First-principles data

Formula, Space group, System, Functional, Remark, Result
Cu2Pd2Lu5, "I4/mmm, tetragonal", interstitial H atom, r²SCAN, in a cell of 18 atoms, binding energy (BE) of one additional H atom 1.17 eV; relaxation volume of one H interstitial -1.1 Å3
SnAl2MnN4, "I-4, tetragonal", interstitial H atom, r²SCAN, -, binding energy (BE) of one additional H atom -1.15 eV; relaxation volume of one H interstitial 0.6 Å3; change in total magnetic moment of the cell on adding one H atom 1 μB
OsRuSi2, "P21, monoclinic", interstitial H atom, r²SCAN, may include the filling of a band, binding energy (BE) of one additional H atom -1.04 eV
Zr2TiVN4, R-3m, interstitial H, r²SCAN, -, binding energy (BE) of one additional H atom -1.81 eV; relaxation volume of one H interstitial 3.7 Å3; change in total magnetic moment of the cell on adding one H atom 0.16 μB
ZnGa2SnAs4, I-4, interstitial H, r2SCAN+rVV10, may include the filling of a band, binding energy (BE) of one additional H atom -1.53 eV
CoNi3Si8, Pm-3m, interstitial H, r²SCAN, in a cell of 12 atoms, binding energy (BE) of one additional H atom -1.55 eV; relaxation volume of one H interstitial 4.4 Å3
RuSi64, "P-43m, cubic", interstitial H atom, r²SCAN, -, binding energy (BE) of one additional H atom -0.67 eV; relaxation volume of one H interstitial 3.3 Å3; change in total magnetic moment of the cell on adding one H atom 1 μB
Dy2NiGe6, Cmce, interstitial H, r²SCAN, 4f moments left out, binding energy (BE) of one additional H atom -0.45 eV; relaxation volume of one H interstitial 1.3 Å3; change in total magnetic moment of the cell on adding one H atom 0.00 μB
Fe2AlB2, Cmmm, interstitial H, r²SCAN, -, binding energy (BE) of one additional H atom -0.61 eV; relaxation volume of one H interstitial 2.7 Å3; change in total magnetic moment of the cell on adding one H atom 0.68 μB; loss of net moment upon insertion of a single hydrogen atom -0.68 μB
Al2SmPrO6, "R32, rhombohedral", interstitial H atom, r²SCAN, 4f moments left out, binding energy (BE) of one additional H atom -3.69 eV; relaxation volume of one H interstitial 5.2 Å3; change in total magnetic moment of the cell on adding one H atom 0.00 μB
Ga2Au2Pr, "P4/nmm, tetragonal", interstitial H atom, r²SCAN, 4f moments left out, binding energy (BE) of one additional H atom -0.25 eV; relaxation volume of one H interstitial 2.5 Å3; change in total magnetic moment of the cell on adding one H atom 0.00 μB
β-iron disilicide, -, interstitial H atom, r²SCAN, may include the filling of a band, binding energy (BE) of one additional H atom -0.80 eV
RuNb3, "Fm-3m, cubic", interstitial H atom, r²SCAN, in a cell of 16 atoms, binding energy (BE) of one additional H atom -0.03 eV; relaxation volume of one H interstitial 3.2 Å3
GaCoFe14, "Cmmm, orthorhombic", interstitial H atom, r²SCAN, -, binding energy (BE) of one additional H atom -0.10 eV; relaxation volume of one H interstitial 2.8 Å3; change in total magnetic moment of the cell on adding one H atom -0.09 μB; loss of net moment upon insertion of a single hydrogen atom 0.09 μB
D019 WIr3, P63/mmc, interstitial H, r²SCAN, -, binding energy (BE) of one additional H atom -1.13 eV; relaxation volume of one H interstitial 2.5 Å3; change in total magnetic moment of the cell on adding one H atom 0.00 μB
MgSnN2 (magnesium tin nitride), "Pna21, orthorhombic", interstitial H atom, r²SCAN, -, binding energy (BE) of one additional H atom -1.55 eV; relaxation volume of one H interstitial 12.5 Å3; change in total magnetic moment of the cell on adding one H atom 0.00 μB
Pd2Co, "Immm, orthorhombic", interstitial H atom, r²SCAN, in a cell of 15 atoms, binding energy (BE) of one additional H atom -0.16 eV; relaxation volume of one H interstitial 2.8 Å3
SnPtGe, "R-3m, rhombohedral", interstitial H atom, r²SCAN, -, binding energy (BE) of one additional H atom -0.30 eV; relaxation volume of one H interstitial 6.5 Å3; change in total magnetic moment of the cell on adding one H atom 0.00 μB
Al3AuLa, "I4mm, tetragonal", interstitial H atom, r²SCAN, -, binding energy (BE) of one additional H atom -0.15 eV; relaxation volume of one H interstitial 2.0 Å3; change in total magnetic moment of the cell on adding one H atom 0.00 μB
scheelite hafnium germanate, -, interstitial H atom, r²SCAN, -, binding energy (BE) of one additional H atom -2.82 eV; relaxation volume of one H interstitial 8.0 Å3; change in total magnetic moment of the cell on adding one H atom 1 μB
Ti26Nd4N39, "C2/m, monoclinic", interstitial H atom, r²SCAN, 4f moments left out, binding energy (BE) of one additional H atom 1.98 eV; relaxation volume of one H interstitial -0.6 Å3; change in total magnetic moment of the cell on adding one H atom 0.00 μB
Ga5Ti2Ge, "P-4m2, tetragonal", interstitial H atom, GGA-PBEsol, -, binding energy (BE) of one additional H atom -0.71 eV; relaxation volume of one H interstitial 3.6 Å3; change in total magnetic moment of the cell on adding one H atom 0.00 μB
TiTaC2, I41/amd, interstitial H, r²SCAN, -, binding energy (BE) of one additional H atom -1.53 eV; relaxation volume of one H interstitial 3.0 Å3
Co3ZrB2, "R-3m, rhombohedral", interstitial H atom, r²SCAN, in a cell of 18 atoms, binding energy (BE) of one additional H atom -0.23 eV; relaxation volume of one H interstitial 2.6 Å3
HoReB4, Pbam, interstitial H, r²SCAN, 4f moments left out, binding energy (BE) of one additional H atom -1.13 eV; relaxation volume of one H interstitial 2.4 Å3; change in total magnetic moment of the cell on adding one H atom 0.00 μB
Cu2ScSi2, "I4/mmm, tetragonal", interstitial H atom, r²SCAN, -, binding energy (BE) of one additional H atom -0.90 eV; relaxation volume of one H interstitial 2.4 Å3; change in total magnetic moment of the cell on adding one H atom 0.00 μB
TiSi2-type titanium digermanide, -, interstitial H atom, r2SCAN+rVV10, sensitive to the k-mesh, binding energy (BE) of one additional H atom -0.59 eV
Y3Ni2, C2/m, interstitial H, r²SCAN, -, binding energy (BE) of one additional H atom 0.97 eV; relaxation volume of one H interstitial 1.6 Å3; change in total magnetic moment of the cell on adding one H atom -1.45 μB
AlOs2Si, "Fm-3m, cubic", interstitial H atom, r²SCAN, -, binding energy (BE) of one additional H atom -1.07 eV; relaxation volume of one H interstitial 4.0 Å3; change in total magnetic moment of the cell on adding one H atom 0.00 μB
In3Pt, "Cmcm, orthorhombic", interstitial H atom, r²SCAN, -, binding energy (BE) of one additional H atom -0.58 eV; relaxation volume of one H interstitial 7.8 Å3; change in total magnetic moment of the cell on adding one H atom 0.00 μB
Mg10Y2LiSi, "P4/nmm, tetragonal", interstitial H atom, r²SCAN, -, binding energy (BE) of one additional H atom 1.11 eV; relaxation volume of one H interstitial -1.7 Å3; change in total magnetic moment of the cell on adding one H atom -0.68 μB
MnP-type NiSi, Pnma, interstitial H, revTPSS, in a cell of 16 atoms, binding energy (BE) of one additional H atom -1.25 eV; relaxation volume of one H interstitial 3.2 Å3